1. tetragonal CaO₈SrW₂ in I4̄: PBEsol hole mass (harmonic mean over directions) 2.381 m_e
2. tetragonal Al₂NiPt in I4/mmm: r²SCAN lattice constant a 4.110 Å, lattice constant c 12.53 Å
3. TiMoN2 in P-3m1, (10-10) surface, 9.9 Å film: PBEsol work function 4.40 eV
4. alpha-quartz germanium dioxide in P3₂21, neutral missing Ge atom, 27-atom supercell, Ge-rich conditions: PBEsol defect formation energy 12.00 eV
5. W in Im-3m, (110) surface, 6.7 Å film: EAM (force field) surface energy 2.31 J/m2; vs experiment: W (Im-3m): mean surface energy 2.9 J/m² (crystal-vapour)
6. monoclinic C₃Si₅ in Pm, neutral missing Si atom (site 2 of 5), 32-atom supercell: PBEsol (remark: doubtful: a label or description may not fit the structure that was computed) mean outward shift of the defect site's first shell of neighbours 0.351 Å
7. trigonal PbSe₃Sn in P3m1: rev-vdW-DF2 lattice constant a 4.018 Å, lattice constant c 9.848 Å, density 6.787 g/cm³, mean distance to the nearest neighbour 2.809 Å, mean spacing of the layers 9.848 Å
8. triclinic AlGa₂O₆Sc in P1: r²SCAN energy of formation -2.77 eV/atom
9. In5PAs4 in R3m: SevenNet-l3i5 (machine-learned potential) volume 29.0 Å³/atom
10. InBP2 in R3m, (11-20) surface, 9.1 Å film: r2SCAN+SOC electron affinity 4.44 eV
11. NaLiNb2Br12 in Pc, S substituting for Br (site 4 of 12), 1 in 24: PBE+D3(BJ) substitution energy 1.88 eV
12. trigonal C₆Si₅Sn in P31m, neutral C-on-Si antisite (site 2 of 2), 36-atom supercell, elemental reference states: r²SCAN defect formation energy 3.58 eV
13. Ga3PO7 in R3m, neutral Li interstitial, 33-atom cell, from the pure elements: SevenNet-l3i5 (machine-learned potential) defect formation energy -0.55 eV
14. C54 titanium disilicide, (001) surface, 8.6 Å slab: LDA density of states within about 0.2 eV of the Fermi level 0.716 states/eV per atom
15. monoclinic C₂Hf₂NZr in P2/m: PW91 (remark: doubtful: it includes the strain energy of another functional's geometry) energy of mixing from Hf2ZrN3 and Hf2ZrC3 in the P2/m structure -56.91 meV/atom
16. Hf2SnS3O3, sheet: HSE06@PBE (remark: doubtful) electron affinity 4.22 eV